First-principles data

Q: What does r2SCAN+SOC give for Au_Si in B2 ruthenium monosilicide (1 in every 16 substituted)?
A: The near-Fermi-level density of states (DOS, window half-width ≈ 0.4 eV) is 0.222 states/eV per atom.

Task: estimate the PBEsol result for In_Cd (site 1 of 3) in Cd3Mg3Se2Te4 in P3m1 (1 in every 9 substituted) (remark: doubtful).
Answer: total spin magnetic moment of the cell 0.074 Bohr magnetons and largest local spin magnetic moment μ_spin 0.018 Bohr magnetons

Q: What does r2SCAN give for Pd2Ca2Sr(100) surface in P4/mbm (7.9 Å thick film) (remark: doubtful)?
A: The near-Fermi-level density of states (DOS, window half-width ≈ 0.2 eV) is 0.384 states/eV per atom.

Q: What does PBEsol give for VTiO4 in Pmma?
A: The near-Fermi-level density of states (DOS, window half-width ≈ 0.4 eV) is 0.410 states/eV per atom, the spin polarization near the Fermi level is 81.15 % and the largest local spin magnetic moment μ_spin is 0.819 Bohr magnetons.

Q: What does PBEsol give for BaAl2S4 in P4/nbm?
A: The calculated maximum bandgap in the neighbourhood of the Fermi energy is 3.644 eV and the calculated E_LUMO − E_HOMO is 3.644 eV.
In experiments on BaAl2S4 (cubic, Pa-3), the band gap is 4.1 eV.

Q: What does r2SCAN give for V_Se× (site 4 of 7) in SnCs3PSe7 in P-1 (24 atoms per supercell)?
A: The calculated maximum bandgap in the neighbourhood of the Fermi energy is 1.627 eV and the calculated E_LUMO − E_HOMO is 1.627 eV.
In experiments on undoped SnCs3PSe7 (triclinic, P-1), the band gap is 2.09 eV.

Task: estimate the PBEsol result for V_Au× in AuBa2O2Cl in R-3m (42 atoms per supercell).
Answer: total spin magnetic moment of the cell 0.986 Bohr magnetons and largest local spin magnetic moment μ_spin 0.060 Bohr magnetons

Q: What does HSE12s give for Co5RuTa2 in Cmmm?
A: The near-Fermi-level density of states (DOS, window half-width ≈ 0.4 eV) is 0.241 states/eV per atom.

Q: What does HSE06 give for a neutral Al-on-Cu antisite (next to 3 Ag, 6 Al, 2 Cu and 3 Ni) in NiAgCu4Al2 in R3m (32-atom cell, from the pure elements) (remark: doubtful: it includes the strain energy of another functional's geometry)?
A: The E_f is -0.69 eV.

Q: What does r2SCAN give for AlLa5Mg4 in P4/mmm?
A: The near-Fermi-level density of states (DOS, window half-width ≈ 0.4 eV) is 0.931 states/eV per atom.

Task: estimate the PET-OMAD-S (machine-learned potential) result for Ag2ZnY3 in P-3m1.
Answer: polycrystalline shear modulus in the Voigt-Reuss-Hill approximation 27.90 GPa, aggregate Young's modulus Y (VRH) 73.54 GPa, highest phonon frequency at q = 0 for the cell used in the calculation 145.1 cm⁻¹, ΔH_mix relative to YAg (Pm-3m) and YZn (Pm-3m) -1.800 meV atom⁻¹, polycrystalline Poisson's ratio ν (Hill average) 0.318 and longitudinal wave velocity of the polycrystalline aggregate 3.950 km/s

Q: What does LDA give for a neutral Pt interstitial in Y2Pt4CuGe3 in P-4m2 (30-atom cell)?
A: The near-Fermi-level density of states (DOS, window half-width ≈ 0.4 eV) is 0.429 states/eV per atom.